Q: What does r²SCAN+rVV10 give for Hf6 N1 O1 [R-3]?
A: The Wulff shape elongation is 1.01, the flatness of the equilibrium crystal habit is 1, the surface energy weighted by Wulff facet area fractions is 2.331 J m⁻², the energy of formation of a 5 nm nanocrystal is -0.982 eV/atom and the ECS sphericity is 0.95.

Q: What does r2SCAN meta-GGA give for N6 Ta5 [P63/mcm]?
A: The Wulff shape elongation is 1, the flatness of the equilibrium crystal habit is 1.02, the surface energy weighted by Wulff facet area fractions is 2.18 J m⁻², the energy of formation of a 5 nm nanocrystal is -1.120 eV/atom and the ECS sphericity is 0.95.

Task: estimate the r²SCAN+rVV10 result for La3BiTe2 [Cmmm].
Answer: Wulff shape elongation 1.02, flatness of the equilibrium crystal habit 1.03, surface energy weighted by Wulff facet area fractions 0.614 J m⁻², energy of formation of a 5 nm nanocrystal -1.483 eV/atom and ECS sphericity 0.81

Task: estimate the r2SCAN meta-GGA result for Y3Ga [Pm-3m].
Answer: Wulff shape elongation 1, flatness of the equilibrium crystal habit 1, dominant facet family's share of the equilibrium crystal shape (ECS) area 40 %, surface energy weighted by Wulff facet area fractions 0.947 J m⁻², energy of formation of a 5 nm nanocrystal -0.056 eV/atom and ECS sphericity 0.96

Q: What does r²SCAN+rVV10 give for half-Heusler LiMgBi [F-43m]?
A: The Wulff shape elongation is 1, the flatness of the equilibrium crystal habit is 1, the surface energy weighted by Wulff facet area fractions is 0.576 J m⁻², the energy of formation of a 5 nm nanocrystal is -0.411 eV/atom and the ECS sphericity is 0.93.

Task: estimate the r²SCAN+rVV10 result for B1 C2 Sc2 [I4/mmm].
Answer: Wulff shape elongation 1.43, flatness of the equilibrium crystal habit 1, dominant facet family's share of the equilibrium crystal shape (ECS) area 66 %, surface energy weighted by Wulff facet area fractions 1.74 J m⁻², energy of formation of a 5 nm nanocrystal -0.539 eV/atom and ECS sphericity 0.83

Task: estimate the r²SCAN+rVV10 result for Bi1 Cu1 Se1 [Pnma] (remark: with most of the surface rearranged).
Answer: Wulff shape elongation 1.15, flatness of the equilibrium crystal habit 1, dominant facet family's share of the equilibrium crystal shape (ECS) area 23 %, surface energy weighted by Wulff facet area fractions 0.46 J m⁻², energy of formation of a 5 nm nanocrystal -0.017 eV/atom and ECS sphericity 0.96

Q: What does r2SCAN meta-GGA give for Li1 O15 Ta6 [Pmc21] (remark: with most of the surface rearranged)?
A: The Wulff shape elongation is 1.43, the flatness of the equilibrium crystal habit is 1.115, the dominant facet family's share of the equilibrium crystal shape (ECS) area is 47 %, the surface energy weighted by Wulff facet area fractions is 0.96 J m⁻² and the energy of formation of a 5 nm nanocrystal is -2.836 eV/atom.